First-principles data

r2SCAN meta-GGA gives an extra Bi atom in fluorosilicate glass (SiOF) with 7% F (charge 0, mean over cells' lowest sites) (remark: the glass is a bond-switching model) a Bader charge of Bi of 0.14 e and a net spin moment of 3 μB. r2SCAN meta-GGA gives Bi on Pt's site at the intrinsic stacking fault on (111) in Pt (Fm-3m) a Bader charge of Bi (on the site nearest the fault plane) of 1.05 e, a distance from Bi to its nearest atom (on the site nearest the fault plane) of 2.84 Å, a Bader charge of Bi (far from the fault) of 1.07 e, a distance from Bi to its nearest atom (far from the fault) of 2.827 Å and a relaxation volume (far from the fault) of 8.3 Å³. r2SCAN meta-GGA predicts that Bi on N's site at the extrinsic stacking fault on (0001) in GaN (P63mc) (charge 0) has a Bader charge of Bi (on the site nearest the fault plane) of -0.72 e, a distance from Bi to its nearest atom (on the site nearest the fault plane) of 2.403 Å, a Bader charge of Bi (far from the fault) of -0.75 e, a distance from Bi to its nearest atom (far from the fault) of 2.411 Å and a relaxation volume (far from the fault) of 26.6 Å³. r2SCAN+rVV10 predicts that Bi/1T-TiS2 monolayer with one upper-face S monovacancy (one Bi atom, no substrate) (where it lands from above) has a Bader charge of Bi of 0.57 e, a Hirshfeld moment of Bi of 0.04 μB, a net spin moment of 2.95 μB, a shortest Bi-S distance of 2.69 Å and a shortest Bi-Ti distance of 3.06 Å. r2SCAN meta-GGA predicts that a single Bi impurity in carbon-doped silicon oxide (SiCOH) with 25% CH2 bridging (charge +1, mean over cells' lowest sites) (remark: the glass is a bond-switching model) has a Bader charge of Bi of 1.05 e and a net spin moment of 0.7 μB.